DFT results

Task: estimate the r2SCAN+rVV10 result for MgO(100) (Fm-3m) on top of MgSe(100) (Fm-3m).
Answer: W_sep 0.457 J/m^2, shortest interatomic distance across the interface 2.05 Å and interfacial dipole energy -0.679 eV

Q: What does r2SCAN+rVV10 give for InSeO4H (P-1, no. 2)?
A: The interfacial adhesion work W_adh with Ag(001) at the r²SCAN+rVV10 level is 0.53 J/m^2, the interfacial energy γ with the silver (001) surface calculated using r2SCAN+rVV10 is 1.14 J/m^2 and the wetting ratio Wad/2γ with Ag(001) (r²SCAN+rVV10) is 0.21.

Task: estimate the r2SCAN+rVV10 with HSE06 band edges result for RuGe(100) (P2_13) with a TmN(100) (Fm-3m) overlayer (remark: 4f levels left out).
Answer: valence band offset (TmN relative to RuGe) -0.743 eV and conduction band offset (TmN relative to RuGe) -0.358 eV

Task: estimate the DFT (r2SCAN) result for NbC on CdTe(001).
Answer: interfacial energy per unit area (γ_int) 1.08 J/m^2

Q: What does r2SCAN+rVV10 give for the interface between Pd(001) and β-gallia-type Ga2O3(010)?
A: The interface distance d_int is 1.77 Å.

Task: estimate the a dielectric-dependent hybrid + SOC result for the β-Ga2O3/β-Al0.5In0.25Ga1.25O3 heterojunction on β-Ga2O3(−201) (remark: this method failed a lab check: barrier for holes).
Answer: valence band offset (β-Ga2O3 relative to β-Al0.5In0.25Ga1.25O3) -0.148 eV

Q: What does r2SCAN+rVV10 give for P63/mmc Ti(10-11) on Fm-3m KH(100) (remark: this method failed a lab check: work of separation)?
A: The W_sep is 1.26 J/m^2.

Task: estimate the DFT (r2SCAN) result for an OsSb gate electrode on ZrO2 (remark: a learned potential made the glass; this method failed a lab check: effective work function on HfO₂).
Answer: EWF 4.75 eV